Calculated properties

formula & space group & system & method & result & measured \\
\hline
hexagonal boron nitride & P$\bar{6}$m2 & two-dimensional structure, N = 3 layers & DFT-PBEsol & electron affinity (EA) 1.5 eV & BN (cubic, F-43m): electron affinity -0.3 eV \\
Ta2WMo2 & C2/m & (100) surface, 19.4 Å film & DFT-PBEsol & DOS near E$_{F}$ (about ±0.2 eV) 0.596 states/eV per atom & - \\
WMoTe4 & - & sheet & optB88-vdW & electron work function 4.5 eV & - \\
tetragonal HfZrBa$_{2}$O$_{6}$ & P4/mmm & neutral oxygen vacancy (next to 2 Zr), calculated in a cell of 30 atoms & HSE06@PBE & calculated widest band gap in the vicinity of the Fermi level 3.643 eV; calculated HOMO-LUMO gap 1.079 eV & - \\